DFT results

[r2SCANh] cubic InIrTiSr (space group F-43m): computed band gap Eg = 1.1 eV
[DFT-LDA] Cs3RbS2 (space group P-4m2), at 0.5 GPa: V/N = 38 Å³ per atom
[r²SCAN] hexagonal Au5Sr (space group P6/mmm), at the lattice parameters of SrPt5: electronic DOS in a window of about ±0.2 eV centered on the Fermi energy = 0.375 states/eV per atom, Drude ħω_p (rms average over x, y and z) = 5.955 eV, ωp (basal plane) = 4.755 eV, free-carrier plasma energy in the c direction = 7.822 eV, directionally averaged resistivity–mean free path product = 13.18 10⁻¹⁶ Ω m², in-plane ρ0 × λ (⊥ c) = 18.37 10⁻¹⁶ Ω m²
[DFT-LDA] rhombohedral NiPtSi4 (space group R-3m): formation energy from the elements = -0.4 eV/atom
[r2SCAN+D3(BJ)] monoclinic CuYSe2 (space group P2/m): electron effective mass m* = 0.35 m_0
[SevenNet-0+D3(BJ) (machine-learned potential)] InGa4P3As2 (space group R3m): formation energy from the elements = -0.3 eV/atom
[evGW0@r2SCAN] tetragonal Sr2Ba2P2O (space group I4/mmm): computed Eg^dir = 1.436 eV
[vdW-DF3-opt1] rhombohedral ordered Rb2Se0.5Te0.5 (space group R-3m) (remark: doubtful): hole eff. mass (directional harmonic avg.) = 2.273 m_0
[GGA-PBEsol] monoclinic ZnPb5S5Te (space group Cm): electron effective mass m* = 0.43 m_0
[HISS] CaCo2SiPb (space group I4mm): wavenumber of the lowest-lying optical phonon at the Brillouin zone centre (negative if imaginary) = 137.1 cm-1
[AM05] trigonal PtBaSO6 (space group P312): hole eff. mass (directional harmonic avg.) = 3.253 m_0
[MACE-MPA-0 (machine-learned potential)] rhombohedral Ni3CoAgNb (space group R3m): Voigt–Reuss–Hill shear modulus = 89.29 GPa, E_VRH = 233.7 GPa, maximum phonon frequency at Γ (simulation cell) = 322.1 cm-1, energy relative to the composition-weighted average of NbAgCo4 and NbAgNi4 in their F-43m forms = 14.65 meV/atom, Poisson's ratio (Voigt–Reuss–Hill average) = 0.308, isotropic aggregate VP = 5.873 km/s